Q: What does r2SCAN+D3(BJ) give for the point defect v_S^0 (next to 1 Mo and 2 Nb) in orthorhombic Nb2MoVS8 (space group Pmm2, #25) (24-atom cell)?
A: The density of states within about 0.4 eV of the Fermi energy is 0.339 states/eV per atom, the DOS spin polarization near E_F is -28.24 %, the net spin magnetic moment per cell is 4.873 μ_B and the maximum site-projected spin moment is 1.226 μ_B.

Q: What does LDA give for the point defect V_Sb^0 (7-fold site) in trigonal CaCu6Sb4 (space group P3, #143) (33-atom cell)?
A: The density of states within about 0.4 eV of the Fermi energy is 0.329 states/eV per atom.

Task: estimate the r²SCAN result for the point defect Mo_Al in gamma-titanium monoaluminide (space group P4/mmm, #123) (1 in 16).
Answer: density of states within about 0.4 eV of the Fermi energy 0.801 states/eV per atom

Task: estimate the HSE result for the point defect Ca_Y in tetragonal yttrium disilicide (1 in 10).
Answer: density of states within about 0.4 eV of the Fermi energy 0.352 states/eV per atom